DFT results

According to PBEsol ΔSCF on r²SCAN+rVV10 geometries, a C atom (in C9H23HfN3; bonded to 2 H, N and C; one of 2 alike) of the adsorbed product of the step O-Hf(NEtMe)3* + H → O-Hf(NEtMe)2(NMeCHMe)* + H2 (earlier: Hf(NEtMe)4 binds at O-H and loses NEtMe as HNEtMe) on α-cristobalite SiO2(101) with 4.9 single silanols per nm² (coverage 0.61 per nm²) (remark: its lab check passed, but had no case like this; the product may have lower forms) has a BE(C 1s) relative to E_vac of the surface prior to adsorption (single-line experimental calibration) of 290.49 eV. According to PBEsol ΔSCF on r²SCAN+rVV10 geometries, a C atom (bonded to 2 C and F) of intact adsorbed hexafluorobutadiene on surface-hydroxylated m-HfO2(-111) (2.3 OH_t and 2.3 OH_br per nm²) (adsorbate coverage of 0.76 per nm²) (remark: its lab check passed, but had no case like this; a bond of the surface opens) has a BE(C 1s) relative to E_vac of the surface prior to adsorption (single-line experimental calibration) of 292.19 eV. At the r²SCAN ΔSCF on r²SCAN+rVV10 geometries level, a C atom (in CH3Ga; bonded to 3 H and Ga) of reacted GaMe3 (split into CH3Ga (on Ru) and 2 × CH3 (on Ru)) on clean Ru(0001) surface (adsorbate coverage of 0.99 per nm²) (remark: its lab check passed, but had no case like this; other products may be lower) shows a C 1s core-level binding energy (CLBE, Fermi-level reference, aligned to one measured peak) of 283.69 eV. At the PBEsol ΔSCF on r²SCAN+rVV10 geometries level, a C atom (in C8H13Pt; bonded to 3 C, and to Mo of the surface) of the adsorbed product of the step Pt(MeCp)Me3 → Pt(MeCp)Me2* + Me* on bare Mo(110) (coverage 0.89 per nm²) (remark: its lab check passed, but had no case like this; the product may have lower forms) shows a C 1s core-level binding energy (CLBE, Fermi-level reference, aligned to one measured peak) of 284.20 eV.